Computed values

Calculations on Mo2ReS3Se3 (space group #8) with PBE+D3(BJ) yield an average interlayer spacing of 6.217 Å.
Calculations on BiSbSeTe2 (space group C2/m) with PBE+D3(BJ) yield an average interlayer spacing of 9.837 Å.
With PBE+D3(BJ), we obtain for the scandium silver bromide ScAgBr4 (space group #10) an average interlayer spacing of 6.201 Å.
Calculations on the tin platinum selenide SnPt2Se6 (space group #12) with PBE+D3(BJ) yield an average interlayer spacing of 5.137 Å.
With PBE+D3(BJ), we obtain for Hf3ZrS8 (space group P2/m) an average interlayer spacing of 5.747 Å.
Calculations on SnSSe (space group #8) with r2SCAN+D3(BJ) yield an average interlayer spacing of 6.122 Å.
With PBE+D3(BJ), we obtain for SnGeS2Se2 (space group #6) an average interlayer spacing of 5.859 Å.
Calculations on claudetite (As2O3) (space group #14) with PBE+D3(BJ) yield an average interlayer spacing of 6.399 Å.
Calculations on Hf2ZrS2Se4 (space group #8) with PBE+D3(BJ) yield an average interlayer spacing of 5.993 Å.
Calculations on the niobium molybdenum sulfide NbMoS4 (space group #8) with r2SCAN+D3(BJ) yield an average interlayer spacing of 6.006 Å.
With rev-vdW-DF2, we obtain for the iron nickel bromide FeNi2Br6 (space group #12) an average interlayer spacing of 6.109 Å.
With r2SCAN+D3(BJ), we obtain for Sn3SSe5 (space group #8) an average interlayer spacing of 6.199 Å.
Calculations on BiSbTe3 (space group #8) with PBE+D3(BJ) yield an average interlayer spacing of 6.227 Å.
Calculations on SnMoS2Se2 (space group #6) with PBE+D3(BJ) yield an average interlayer spacing of 5.723 Å.
Calculations on the tungsten molybdenum telluride WMoTe4 (space group #8) with r2SCAN+D3(BJ) yield an average interlayer spacing of 7.078 Å.
Calculations on the tin beryllium sulfide SnBeS2 (space group #8) with PBE+D3(BJ) yield an average interlayer spacing of 4.252 Å.
Calculations on WMoS2Se2 (space group #8) with PBE+D3(BJ) yield an average interlayer spacing of 6.207 Å.
Calculations on Sb2S3 (space group #12) with PBE+D3(BJ) yield an average interlayer spacing of 8.964 Å.
Calculations on the niobium tungsten sulfide NbWS4 (space group #6) with PBE+D3(BJ) yield an average interlayer spacing of 5.879 Å.
With rev-vdW-DF2, we obtain for Pb3SO6 (space group #11) an average interlayer spacing of 7.929 Å.
With rev-vdW-DF2, we obtain for FePTe3 (space group #12) an average interlayer spacing of 6.177 Å.
Calculations on SbNbSe4 (space group #10) with PBE+D3(BJ) yield an average interlayer spacing of 5.805 Å.
With PBE+D3(BJ), we obtain for the tin platinum selenide SnPtSe4 (space group #12) an average interlayer spacing of 5.494 Å.
With PBE+D3(BJ), we obtain for Ge3Si3P4As2 (space group #8) an average interlayer spacing of 6.319 Å.